PBEsol run on Ge at the Σ13 (510)[001] STGB in bcc Mo, Γ = 1/0.76 atoms/nm² (remark: the same calculation in r2SCAN missed its lab check) finished: solute segregation energy to the lowest-energy site from a substitutional site in bulk Mo (negative if bound) = -0.89 eV